DFT results

Formula  Case  Functional  Remark  Result
amorphous InGaZnO4 (a-InGaZnO4)  O atom (bonded to 2 In and 1 Ga; 3.87 Å from the defect) at interstitial H (charge +1; as a hydroxyl; nearest metals Ga at 2.4 Å, Ga at 2.5 Å, In at 2.5 Å, In at 2.6 Å and Zn at 3.3 Å)  HSE06 on r²SCAN geometries  such values missed their lab check; a learned potential made the glass  oxygen-17 quadrupolar coupling C_Q -4.28 MHz
amorphous SiO2 with 4.1 OH per nm²  etch step (*O)3Si(OH) + HF(g) → (*O)3SiF + H2O(g) (HF replacing OH, with a neighbouring group of the surface as the proton's relay), at a site where one Si atom starts bonded to O at 1.60, O at 1.63, O at 1.64, O at 1.64 Å, 1.45 nm² cell  HSE06-D3(BJ)//r²SCAN+rVV10  not checked against measurements; one patch of a glass that a learned potential made; one site of one small amorphous model; the surface is metastable, as it has a lower form  adsorption energy before reaction (negative if bound) -0.53 eV; reaction energy from the separated reactants to the separated products -0.31 eV; ΔE from separated reactants to adsorbed products, prior to desorption -0.43 eV; E_des(product) 0.12 eV